According to r²SCAN, GaAl2B2As5 [R3m] has an a-axis lattice constant of 3.768 Å, a unit-cell edge length c of 46.71 Å, a mass per unit volume of 4.511 g/cm3, a mean distance to the closest neighbouring atom of 2.239 Å and a min. internuclear distance of 2.063 Å. At the r²SCAN level, Ti2NiAs [P-1] shows an a-axis lattice constant of 3.564 Å, a unit-cell parameter b of 4.994 Å and a unit-cell edge length c of 7.085 Å. At the r²SCAN level, the point defect Pd_Fe in Heusler FeCo2Ge (1 out of 8) shows an a-axis lattice constant of 5.720 Å, an average distance from the dopant site to its 8 nearest neighbors of 2.532 Å and a volumetric strain based on volume per atom of 0.843 %. According to PBEsol, a (101) film of Ir3Si (approximately 11 Å thick) has an a-axis lattice constant of 5.221 Å, a unit-cell parameter b of 9.531 Å, a mean distance to the closest neighbouring atom of 2.434 Å and a height difference Δz between the highest and lowest atoms of 9.023 Å. At the r²SCAN level, Si4C [C2] shows an a-axis lattice constant of 11.01 Å, a unit-cell parameter b of 4.995 Å and a unit-cell edge length c of 7.843 Å. At the PBEsol level, a (110) film of NiAlP (~12 Å thick, indexed on the ordered crystal's axes) shows an a-axis lattice constant of 3.838 Å, a unit-cell parameter b of 5.428 Å, a mean distance to the closest neighbouring atom of 2.310 Å and a height difference Δz between the highest and lowest atoms of 9.766 Å. According to r²SCAN, As substituting for Ge (site 1 of 2) in Si3CGe2 [P3m1] (1 in 8) has an a-axis lattice constant of 3.675 Å, a unit-cell edge length c of 8.984 Å, an average distance from the dopant site to its 4 nearest neighbors of 2.361 Å and a volumetric strain based on volume per atom of 0.316 %. At the r²SCAN level, the point defect Ta_Hf in HfMn4In [F-43m] (1 out of 4) shows an a-axis lattice constant of 7.402 Å, an average distance from the dopant site to its 16 nearest neighbors of 3.078 Å and a volumetric strain based on volume per atom of -0.554 %. At the r²SCAN level, Ti5Mo3N4 [Pmm2] shows an a-axis lattice constant of 4.150 Å, a unit-cell parameter b of 4.272 Å and a unit-cell edge length c of 8.293 Å. At the r²SCAN+D3(BJ) level, NbW3Se8 [Pmm2] shows an a-axis lattice constant of 3.340 Å, a unit-cell parameter b of 12.94 Å and a unit-cell edge length c of 5.784 Å. According to r²SCAN, the point defect Au_Ir in Ca4Ir [Pm-3m] (1 out of 8) has an a-axis lattice constant of 5.622 Å, an average distance from the dopant site to its 6 nearest neighbors of 2.911 Å and a volumetric strain based on volume per atom of 1.481 %. According to r²SCAN, Mg2Rh9Zn [P4/mmm] has an a-axis lattice constant of 3.818 Å and a unit-cell edge length c of 11.54 Å. According to r²SCAN, Mn3Fe2Ge3 [P63/mcm] has an a-axis lattice constant of 7.188 Å and a unit-cell edge length c of 4.897 Å. According to r²SCAN, Ti substituting for Bi in Li2YBiTe4 [P2/m] (1 in 4) has an a-axis lattice constant of 7.506 Å, a unit-cell parameter b of 4.344 Å, a unit-cell edge length c of 7.526 Å, an average distance from the dopant site to its 6 nearest neighbors of 2.913 Å and a volumetric strain based on volume per atom of -2.208 %. According to HSE06, NaAgC2 [P4/mmm] has an a-axis lattice constant of 3.786 Å, a unit-cell edge length c of 5.328 Å, a mass per unit volume of 3.367 g/cm3, a mean distance to the closest neighbouring atom of 1.817 Å and a min. internuclear distance of 1.237 Å. At the r²SCAN level, Co3NiGe8 [C2] shows an a-axis lattice constant of 5.635 Å, a unit-cell parameter b of 10.79 Å and a unit-cell edge length c of 5.626 Å. At the r²SCAN level, the point defect Al_V in barium orthovanadate (Ba3V2O8) [R-3m] (1 out of 4) shows an a-axis lattice constant of 5.867 Å, a unit-cell edge length c of 21.05 Å, an average distance from the dopant site to its 4 nearest neighbors of 1.750 Å and a volumetric strain based on volume per atom of 0.677 %. According to r²SCAN, the point defect Fe_Mn in Na2MnGeO4 [Pc] (1 out of 4) has an a-axis lattice constant of 5.398 Å, a unit-cell parameter b of 5.763 Å, a unit-cell edge length c of 8.870 Å, an average distance from the dopant site to its 4 nearest neighbors of 1.993 Å and a volumetric strain based on volume per atom of -0.450 %. According to r²SCAN, TaW4Ir5 [P4/mmm] has an a-axis lattice constant of 2.776 Å and a unit-cell edge length c of 19.54 Å. According to r²SCAN, the point defect In_Sn in Y3SnC [Pm-3m] (1 out of 8) has an a-axis lattice constant of 4.890 Å, an average distance from the dopant site to its 12 nearest neighbors of 3.453 Å and a volumetric strain based on volume per atom of 0.170 %. At the r²SCAN+D3(BJ) level, P substituting for Se (site 3 of 4) in Pt5Se8Te2 [P-3m1] (1 in 24) shows an a-axis lattice constant of 3.794 Å, a unit-cell edge length c of 25.83 Å, an average distance from the dopant site to its 3 nearest neighbors of 2.416 Å and a volumetric strain based on volume per atom of -0.361 %. According to r²SCAN+rVV10, TlCdFBr2 [P21/m] has an a-axis lattice constant of 7.947 Å, a unit-cell parameter b of 4.054 Å, a unit-cell edge length c of 8.784 Å, a mass per unit volume of 6.126 g/cm3, a mean distance to the closest neighbouring atom of 2.514 Å and an angle β between the conventional lattice vectors a and c of 108.3 degrees. At the r²SCAN level, CaPtGa2 [Cmcm] shows an a-axis lattice constant of 4.253 Å, a unit-cell parameter b of 10.24 Å, a unit-cell edge length c of 7.011 Å, a mass per unit volume of 8.146 g/cm3, a mean distance to the closest neighbouring atom of 2.667 Å and a min. internuclear distance of 2.593 Å. According to r²SCAN, Pb substituting for In (site 1 of 5) in Ba2In7Al [C222] (1 in 21) has an a-axis lattice constant of 7.036 Å, a unit-cell parameter b of 7.018 Å, a unit-cell edge length c of 12.03 Å, an average distance from the dopant site to its 4 nearest neighbors of 3.065 Å and a volumetric strain based on volume per atom of 0.954 %. At the r²SCAN level, the point defect Ag_Cu in Pt7Cu2 [P-31m] (1 out of 6) shows an a-axis lattice constant of 4.748 Å, a unit-cell edge length c of 6.798 Å, an average distance from the dopant site to its 12 nearest neighbors of 2.761 Å and a volumetric strain based on volume per atom of 1.195 %. According to r²SCAN+D3(BJ), VIn15Se16 [P3m1] has an a-axis lattice constant of 8.020 Å and a unit-cell edge length c of 16.96 Å. According to r²SCAN, the point defect Ag_Pt in B20 PtAl (1 out of 16) has an a-axis lattice constant of 4.889 Å, an average distance from the dopant site to its 7 nearest neighbors of 2.686 Å and a volumetric strain based on volume per atom of 0.649 %. At the r²SCAN level, the point defect Ni_Fe in hcp elemental iron [P63/mmc] (1 out of 36) shows an a-axis lattice constant of 2.522 Å, a unit-cell edge length c of 4.381 Å and a volumetric strain based on volume per atom of 22.38 %. According to r²SCAN, the point defect Na_Zr (next to 12 Al and 4 Zr) in YZr3Al8 [R3m] (1 out of 12) has an a-axis lattice constant of 5.371 Å, a unit-cell edge length c of 26.36 Å, an average distance from the dopant site to its 16 nearest neighbors of 3.205 Å and a volumetric strain based on volume per atom of 0.536 %. At the r²SCAN level, Ir3Ni [P-6m2] shows an a-axis lattice constant of 2.705 Å, a unit-cell edge length c of 8.492 Å, a mass per unit volume of 19.60 g/cm3, a mean distance to the closest neighbouring atom of 2.600 Å and a min. internuclear distance of 2.565 Å. At the r²SCAN level, a substitutional vanadium impurity at the Ga site in chalcopyrite copper gallium ditelluride (1 out of 10) shows an a-axis lattice constant of 6.030 Å, a unit-cell edge length c of 12.04 Å, an average distance from the dopant site to its 4 nearest neighbors of 2.651 Å and a volumetric strain based on volume per atom of 0.093 %. According to r²SCAN, Ag8Ga [I4/mmm] has an a-axis lattice constant of 8.638 Å and a unit-cell edge length c of 4.128 Å.